DFT results

| compound | symmetry | case | theory | remark | result |
|---|---|---|---|---|---|
| W₃Si₄ | #139 | - | SevenNet-0 (machine-learned potential) | - | softest optical mode frequency at q = 0 (negative if unstable) 59.44 1/cm |
| PtSn₃S₇Se | #160 | - | PET-OMat-S (machine-learned potential) | - | Hill shear modulus 24.40 GPa; aggregate Young's modulus Y (VRH) 60.82 GPa; c11 69.89 GPa; c12 21.90 GPa; c13 22.07 GPa; c33 89.85 GPa |
| LiSr2AuO4 | P4/mmm | - | DFT (r2SCAN) | - | calculated energy band gap 1.67 eV |
| SrLaAuSTe₂ | #63 | biaxially strained by +1.6% in the (001) plane | DFT-PBEsol | without LO-TO splitting | top zone-centre optical mode 248 1/cm |